[PET-MAD-S 1.6+D3(BJ) (machine-learned potential)] SnZrO3 (R3m, #160), (0001) biaxial strain, ε = +0.5%: strain energy per atom = 0.592 meV atom⁻¹, avg. in-plane stress (+ = tension) = 1.308 GPa